First-principles data

a free-standing (100) film of 8 cation layers cut from rock salt (Fm-3m) AlN, 2×2 cell, with 3 H2O taken up on each face per 32 Å² cell by one-shot HSE06 on r2SCAN+rVV10 orbitals and geometries (remark: this method missed its lab check; it may have no barrier to the lower form; sensitive to the arrangement of H; only metastable; the k-mesh can miss a band edge) → ionisation energy (from the bulk band edge, mean of both faces) 5.67 eV
abstraction reaction WCl₅ + GeH₃ → WCl₄ + GeH₃Cl in the gas phase by CCSD(T)//ωB97X-D3(BJ) (remark: the same calculation in ωB97M-V missed its lab check on transition metals' reaction enthalpies; strong spin-orbit coupling is left out) → reaction enthalpy at 298 K -148.2 kJ/mol
amorphous indium zinc oxide with an atomic In:Zn ratio of 2:1, O atom (bonded to 3 In and 1 Zn; 3.94 Å from the defect) at an O vacancy (charge 0; the missing O was bonded to 3 In; nearest metals In at 1.6 Å, In at 2.0 Å, In at 2.4 Å, Zn at 3.1 Å and In at 3.5 Å) by LAK on r2SCAN geometries (remark: such values missed their lab check; a learned potential made the glass) → quadrupole coupling C_Q of ¹⁷O 1.63 MHz
amorphous indium gallium oxide with an atomic In:Ga ratio of 3:1, In atom (bonded to 5 O; 2.63 Å from the defect) at an O vacancy with one H 3.6 Å away (charge -1; as H on metal; the missing O was bonded to 3 In and 1 Ga; the metals nearest to the vacant site are Ga at 1.3 Å, In at 1.7 Å, In at 2.6 Å, In at 2.6 Å and In at 3.7 Å) by LAK on r2SCAN geometries (remark: such values missed their lab check, which had only other elements; a learned potential made the glass; metals trap two of the electrons, and in HSE06 such forms are almost never as stable as charge +1) → quadrupole coupling C_Q of ¹¹⁵In -191 MHz
pristine Re(0001), ordered monolayer of the thiol C10H5F17S (R-SH → RS* + ½ H2, R = 1H,1H,2H,2H-perfluorodecyl), 1-molecule cell, 2.54 molecules/nm² by rev-vdW-DF2 (remark: this kind of calculation missed its lab check; such changes were mostly too negative) → change in work function on coating -0.75 eV
α-Al₂O₃, chlorine–lanthanum defect pair (Cl_O–La_Al), charge 0, spin 1/2, about C1 symmetry, nucleus: Al with 5 O at 1.79 to 1.95 Å and 1 Cl at 2.25 Å, 3.4 Å from the atom with the most spin by HSE06 (remark: this charge is never the stable one; the isotropic part lacks core polarization) → principal ²⁷Al hyperfine value (smallest in size) 59.0 MHz, principal ²⁷Al hyperfine value (middle in size) 59.4 MHz, principal ²⁷Al hyperfine value (largest in size) 63.2 MHz
TaN (P-62m), ε-phase structure, in tension along [0001], other stresses relaxed by r²SCAN → strain energy (at 15% tensile strain) 349.6 meV/atom, strain energy (at 17.5% tensile strain) 449.9 meV/atom
Co (P63/mmc), close-packed steps (A and B in turn) on the (0001) surface, unreconstructed, one layer high, from the vicinal (0 1 -1 10) surface with terraces 10.6 Å wide, mean of two alternating steps by LDA on rescaled PBEsol geometries (remark: such dipoles came out smaller than the few measured ones) → step dipole moment per period (positive if it lowers the work function) 0.176 D
3C polytype of SiC (F-43m) with thallium substituting for 6.25% of the carbon at a dopant density of 3.0×10²¹ cm⁻³, regular array of uncharged dopant atoms, r2SCAN-optimized cell of the undoped host, site point group -43m by r²SCAN (remark: not checked against measurements) → mean nearest-neighbor distance of Tl 2.307 Å, displacement of Tl from the lattice site 0.00 Å, mean nearest-neighbor distance of the replaced atom in the undoped host 1.887 Å
near-interface Si vacancy at SiO₂ on Si(001) (model 3), 7.6 Å from interface 1 into the Si, bonded to 4 Si atoms by HSE06 (remark: one site in one model; this method missed its lab check) → isotropic Si-29 hyperfine coupling of the atom with the most spin (charge state +1) -264.9 MHz
aqueous cleavage of the Si-O bond of SiF-O at a corner of the prism Si6O9, on the edge between its two triangles, whose other corners bear H (a cluster model of SiO2) by HF with H3O⁺, microsolvated by 3 additional H2O, c(preassociated etchant) = 1 mol/L, competing associative path, not the lowest path found by r2SCAN-D4/SMD//B3LYP-D4 (remark: this method missed its lab check) → Gibbs energy barrier at 25 °C (largest rise from the reactants or any minimum reached first) 64.8 kJ/mol
LaCl3(10-10), reaction La* + 3 Cl* + NMe3(g) → La vacancy + LaCl3(NMe3)(g) at a top La atom (originally bonded to 8 Cl), 1.96 nm² cell by HSE06-D3(BJ)//r2SCAN+rVV10 (remark: not checked against measurements) → overall reaction energy per atom removed 3.62 eV
cubic CaF₂ (Fm-3m), silicon diffusing interstitially, path: the lowest for long-range travel, charge 0 by r²SCAN (remark: a rival form or path lies close; not checked against measurements) → lowest principal value of the saddle's elastic dipole less the ground state's orientation average (positive if it expands the crystal) -4.8 eV, middle principal value of the saddle's elastic dipole less the ground state's orientation average (positive if it expands the crystal) -2.1 eV, highest principal value of the saddle's elastic dipole less the ground state's orientation average (positive if it expands the crystal) 7.6 eV
cubic ZnS (F-43m) with Cl on 6.25% of the S sites (1.6×10²¹ cm⁻³), periodic array of neutral dopants, at the undoped r2SCAN lattice, no spin-orbit coupling by HSE06 on r2SCAN geometries (remark: this method missed its lab check; the sampled k-points may miss some valleys) → rise of the absorption edge (undoped host with as many electrons in jellium) 1.252 eV, optical effective mass (undoped host with as many electrons in jellium) 0.462 m_e, unscreened plasma energy (undoped host with as many electrons in jellium) 2.18 eV
alpha-quartz GeO₂, yttrium atom occupying a germanium lattice site, total magnetic moment 1 μB for q = 0 and 0 μB for q = -1 by HISS (remark: the same atoms are lower as another defect) → mass-weighted displacement ΔQ between the charge states (0/-1) 8.98 amu^½ Å, largest displacement of an atom between the charge states (0/-1) 0.79 Å
fluorinated bixbyite Y2O3(111), with 3.1 bridging F per nm², O atom (in ClMoO2; bonded to Mo, and to Y of the surface) of reacted MoO2Cl2 (split into ClMoO2 (on O and Y) and Cl (on Y)), coverage 0.52 per nm² by HSE06 ΔSCF on r2SCAN+rVV10 geometries (remark: not checked against measurements; other products may be lower; less sure, as electrons probably drifted into a level that the hole pulls down) → core-level O 1s binding-energy shift (relative to O bonded to Mo in gaseous MoO2Cl2) -1.98 eV
S-substituted InSb (F-43m, 6.25% S occupancy on the Sb site, 9.0×10²⁰ cm⁻³), periodic impurity array (q = 0), undoped r2SCAN+rVV10 latt. params., w/o SOC by TASK on r2SCAN geometries (remark: the same calculation in HSE06 missed its lab check) → calculated change in the band gap on doping (between the host-like band edges) -0.209 eV
2H-WS₂, carbon–carbon defect pair (C_S–C_S), 2H polytype, at the measured lattice, charge -2, D3h symmetry, local vibrational mode: the 2nd highest of 5, shared by the defect's C and C, 2-fold degenerate by r²SCAN → harmonic wavenumber 725 cm-1, harmonic wavenumber (from the fewer displacements used to compare functionals) 729 cm-1, harmonic wavenumber (¹³C in place of ¹²C at both of the defect's C) 696 cm-1
hexagonal Pd₂Si (P-62m), dissolved Pt, Δμ_i ≤ 0 and vacancy E_f ≥ 0 as the only bounds on the rich limits, no limits from other compounds by RPBE on r2SCAN geometries (remark: the same calculation in r2SCAN missed its lab check) → equilibrium activation energy of diffusion by Pd vacancies, from its most stable site (Pd-rich) 2.51 eV, equilibrium activation energy of diffusion by Pd vacancies, from its most stable site (Si-rich) 1.33 eV
Zr(NEtMe)4 adsorbed on W(110), with half a layer of O in threefold hollows (2×1), molecular adsorption, coverage 0.59 nm⁻² by r2SCAN+rVV10 (remark: at best metastable, as a reacted form is lower in r2SCAN+rVV10) → deformation energy of the surface 0.66 eV, deformation energy of the adsorbate 2.28 eV, interaction energy of the deformed adsorbate and surface -5.65 eV, nonlocal dispersion term of the adsorption energy -1.53 eV
Ge(111) with one F bonded to every outermost Ge atom, etch step (*Ge)2GeF2 + Cl2(g) → (*Ge)GeClF2 + *GeCl (Cl2 breaking the Ge-Ge back bond; once the site has reacted with 1 F2), surface unit cell of 1.25 nm² by r2SCAN+rVV10 (remark: not checked against measurements; an adsorbed atom starts beneath the surface) → adsorption energy before reaction (negative if bound) -0.26 eV, reaction energy (from the separated reactants to the product, at the best site found) -1.87 eV
(001)-oriented polar orthorhombic Hf₀.₅Zr₀.₅O₂ (space group Pca2_1) between short-circuited tantalum-terminated TaN(111) electrodes, 8 cation planes thick, ordered alloy, rock-salt TaN strained to fit the film, abrupt single-domain model, polarization counted from cubic fluorite, with 1/2 O removed and 1/2 N added for each outermost cation at its top interface by TASK on r2SCAN+rVV10 geometries (remark: not checked against measurements; an electrode reconstructed; a band edge is near the Fermi level in r2SCAN+rVV10, so carriers may spill into the film; electrons in the film probably pin an interface's barrier; such voltages were far off in lab checks, mostly with the wrong sign) → built-in voltage (top electron barrier minus bottom, at zero displacement field) -0.85 V
an N vacancy with added 2 F near the interface of Si3N4 on the polar faces of GaN, 1.4 Å into the amorphous Si3N4 from interface 2, the N face, (000-1), of GaN against Si3N4 by HISS (remark: one site in one model; shallow levels aren't counted) → stable charge with the Fermi level at the VBM of GaN 2 e, stable charge with the Fermi level at the CBM of GaN -1 e
reaction Pt(CH2)(CH3)(cod)* → Pt(CH3)(cod)* + CH2* on Pt(111), cod: 1,5-cyclooctadiene by harmonic transition-state theory on RPBE//rev-vdW-DF2 (remark: an adsorbate's ring lies on the surface, and has nearly left its metal) → log10 of the forward rate constant in s⁻¹ (200 °C) 10.8, log10 of the forward rate constant in s⁻¹ (300 °C) 11.2, log10 of the forward rate constant in s⁻¹ (400 °C) 11.6